Within mBEEF, a neutral vacant Si site (Va(Si)) (site 1 of 3) in CSi9 (I-4, no. 82) (supercell of 30 atoms, under silicon-rich conditions) (remark: doubtful: it includes the strain energy of another functional's geometry) is found to have an E_form of 3.95 eV.
Within r²SCAN, a neutral Pt interstitial in La3Pt2NiZn3 (P-62m) (27-atom cell, from the pure elements) is found to have an E_form of -0.52 eV.
Within PET-OMAD-S+D3(BJ) (machine-learned potential), Pd replacing Cu (Pd(Cu)) in stannite-type Cu2HgSiTe4 (1/8 substitution) is found to have a ΔE_sub of 0.11 eV.
Within r²SCAN, a neutral vacant N site (Va(N)) (site 1 of 2) in CHf4N3 (P4/mmm, no. 123) (periodic cell with 32 atoms) is found to have a mean outward displacement of first-shell atoms from the defect site of 0.010 Å and a largest atomic shift in the host crystal of 0.026 Å.
Ag2SSnTe2 (Cmc2_1, no. 36) was studied in HSE06, where its cell parameter a equals 13.53 Å, its b equals 7.600 Å, its lattice constant c equals 7.087 Å, its mass per unit volume equals 5.665 g/cm3, its mean nearest-neighbour distance equals 2.601 Å and its average nearest-neighbor distance around Sn (CN = 4) equals 2.617 Å.
Within DD-r2SCANH, Sn substituting for Al (next to 1 As and 3 P) in In2Al2P3As (P3m1) (1 in 8) (remark: doubtful) is found to have a calculated largest spacing between adjacent energy levels near the Fermi level of 0.656 eV, a total spin moment ms of the cell of 0.499 Bohr magnetons and a max. atomic spin moment ms of 0.095 Bohr magnetons.
Within PET-OMat-S (machine-learned potential), lead tin sulfide (Pb4SnS5) (I4/m, no. 87) is found to have a lowest ω_opt(Γ) (< 0 if imaginary) of -82.49 cm⁻¹.
AuHS (Aem2) was studied in HSE06+D3, where its calculated smallest valence-to-conduction band gap at the same k-point equals 3.195 eV.
Ni replacing Sn (Ni(Sn)) in IrSn2 intermetallic (Fm-3m, no. 225) (1/16 substitution) was studied in r²SCAN, where its cell parameter a equals 6.324 Å, its ⟨d⟩ from the doped site to its 4 NNs equals 2.715 Å and its atomic volume change ΔΩ/Ω0 equals -1.781 %.
A two-dimensional crystal of Cl4GaOTa (C2, no. 5) (2L) was studied in HSE06, where its CBM depth below vacuum equals 4.74 eV.
Within r²SCAN, Zr replacing Sc (Zr(Sc)) in a sheet of scandium selenide (ScSe2) (1/12 substitution) is found to have a CBM depth below vacuum of 5.02 eV.
Within PBEsol, barium iron hydride (BaFe2H6) (P6/mmm, no. 191) is found to have an atomic volume of 9.8 Å^3/atom.
Sc5PSe4 (I4/m) was studied in HSE06, where its near-Fermi-level density of states (DOS, window half-width ≈ 0.2 eV) equals 0.346 states/eV per atom.
Within SevenNet-l3i5 (machine-learned potential), a neutral H interstitial defect (H(i)) in scandium germanide (Sc5Ge3) (Fmmm, no. 69) (supercell of 32 atoms, under germanium-rich conditions) is found to have an E_form of -1.40 eV.
Within r2SCAN+SOC, a neutral Zn vacancy (8-fold site) in Ca2Zn3Ga4Sn (P-4m2) (30-atom cell, from the pure elements) is found to have an E_form of 0.38 eV.
A neutral In vacancy (site 3 of 4) in ScIn4GaN6 (Cm) (36-atom cell) was studied in PBEsol (remark: doubtful), where its calculated largest spacing between adjacent energy levels near the Fermi level equals 0.221 eV.
Within MS-B86bl, Ti2NbPd9 intermetallic (P4/mmm, no. 123) is found to have a near-Fermi-level density of states (DOS, window half-width ≈ 0.4 eV) of 1.059 states/eV per atom.
The (11-20) surface of V2AlN (R-3m) (7.1 Å film) was studied in HSE06, where its near-Fermi-level density of states (DOS, window half-width ≈ 0.2 eV) equals 0.511 states/eV per atom.
tungsten hafnium titanium sulfide (WHfTiS6) (P312, no. 149) was studied in OFR2, where its near-Fermi-level density of states (DOS, window half-width ≈ 0.4 eV) equals 0.407 states/eV per atom, its electron spin polarization in an energy window around EF equals 15.51 % and its max. atomic spin moment ms equals 1.095 Bohr magnetons.
a (110)-oriented pyrite-type magnesium ditelluride surface (t_film = 9.9 Å) was studied in r²SCAN, where its CBM depth below vacuum equals 3.88 eV.
AuCu2Ag4In2 intermetallic (Cm, no. 8) was studied in r²SCAN, where its near-Fermi-level density of states (DOS, window half-width ≈ 0.4 eV) equals 0.276 states/eV per atom, its Voigt–Reuss–Hill shear modulus equals 18.86 GPa, its Hill-averaged Young's modulus equals 53.41 GPa, its mixing enthalpy with respect to C2/m AuAg6In2 and C2/m AuCu6In2 equals 43.03 meV atom⁻¹, its Voigt-Reuss-Hill Poisson ratio ν_VRH equals 0.416 and its vL (polycrystal) equals 3.501 km/s.
C substituting for N in Ga4NP2As (Pm) (1 in 4) was studied in r²SCAN, where its ΔE_sub equals 1.58 eV.
The (100) surface of SrAu2ZnGa intermetallic (I-4m2, no. 119) (t_film = 10.7 Å) was studied in HSE06, where its workfunction equals 3.53 eV.
CdCu2Se4Si (Pmn2_1, no. 31) was studied in HISS, where its calculated largest spacing between adjacent energy levels near the Fermi level equals 2.048 eV and its calculated energy gap between occupied and unoccupied states equals 2.048 eV.
Within PBEsol, a (110)-oriented rutile vanadium dioxide surface (t_film = 12.8 Å) is found to have a surface formation energy of 0.39 J m-2.
Within HSE06, a (100)-oriented CuNpOP surface (P4/nmm, no. 129) (t_film = 3.7 Å) (remark: doubtful) is found to have a workfunction of 4.08 eV.
Within HSE06, a neutral vacant Sn site (Va(Sn)) (8-fold site) in Pt3Sn2 intermetallic (Cmcm, no. 63) (periodic cell with 30 atoms) is found to have a near-Fermi-level density of states (DOS, window half-width ≈ 0.4 eV) of 0.322 states/eV per atom.
Within HSE06, Ni2Cu3In5 intermetallic (Cm, no. 8) is found to have a near-Fermi-level density of states (DOS, window half-width ≈ 0.4 eV) of 0.252 states/eV per atom.
a (010)-oriented IMgSbSe2 surface (C2/m, no. 12) (t_film = 4.0 Å) was studied in r²SCAN, where its CBM depth below vacuum equals 3.86 eV.
Within PBEsol, a (010)-oriented Cu2SeSnTe3Zn surface (Cm, no. 8) (t_film = 4.2 Å) is found to have a surface formation energy of 0.41 J m-2.
Within r²SCAN, Ni substituting for Fe in cubic BaFeO3 (Pm-3m) (1 in 7) is found to have a ⟨d⟩ from the doped site to its 6 NNs of 2.098 Å.
Within PBEsol, Lu replacing Ti (Lu(Ti)) in titanium nitride (1/16 substitution) is found to have a ΔE_sub of 0.76 eV.